* CdLa₂SiO₆ (space group R-3, #148): evGW0@PBEsol calculated lowest direct bandgap 6.367 eV
* B₄PAs₂Sb (space group R3m, #160), -0.5% biaxial strain in the (11-20) plane: DFT-PBEsol calculated lowest direct bandgap 1.645 eV
* CaMnSi₂O₆ (space group R-3, #148), -1% uniaxial strain along [11-20]: DFT-PBEsol net magnetization 0.5 Bohr magnetons per atom
* GeSi7C2 (space group R3m), at 6 GPa: DFT-r2SCAN (remark: without LO-TO splitting) highest Γ-point phonon frequency 791 1/cm
* NbO₂ (space group Pa-3, #205): DFT-HSE06 electronic density of states near the Fermi level (within about 0.4 eV) 0.539 states/eV per atom
* Zn₃S₂Te (space group P6₃mc, #186): DFT (LDA) (remark: doubtful: it includes the strain energy of another functional's geometry) heat of formation -0.7 eV per atom
* Mo₂AsP (space group Pmc2₁, #26): HISS electronic density of states near the Fermi level (within about 0.2 eV) 0.295 states/eV per atom
* WPt₂In (space group P4/mmm, #123): DFT-r2SCAN heat of formation -0.3 eV per atom
* InGa₅As₆ (space group Pmm2, #25): rev-vdW-DF2 (remark: doubtful: it includes the strain energy of another functional's geometry) heat of formation -0.3 eV per atom
* RaAlInTe₄ (space group I222, #23), +2.4% uniaxial strain along [100], other dimensions held: DFT-PBEsol (remark: without LO-TO splitting) highest Γ-point phonon frequency 298 1/cm
* SrRh3Ga2 (space group P6/mmm): DFT-PBEsol heat of formation -0.6 eV per atom
* LuMoO4I (space group C2/m): PET-MAD-S 1.6 (machine-learned potential) compression modulus 74 GPa